Calculated properties

CsCl-type NiAl bicrystal with W-for-Al substitution at its Σ5 (210)[001] symmetric tilt boundary, 1.36 solute atoms/nm² by DFT (r2SCAN) (remark: not checked against measurements) => energy of segregation from the same kind of site in bulk NiAl to the most stable site (negative if bound) -0.93 eV